According to DFT-r2SCAN, the substitutional Mo-P pair (both on Cu sites) in Cu in #225 (108-site supercell, 2.43 Å apart, on lattice sites 2.53 Å apart, sharing 4 host neighbours) has a change in the relaxation volume on pairing of -0.1 Å³, a largest displacement of a host atom of 0.12 Å, a Bader charge of Mo of 0.59 e, a shortest Mo-Cu distance of 2.58 Å, a displacement of Mo off the lattice site of 0.13 Å and a Bader charge of P of -0.58 e.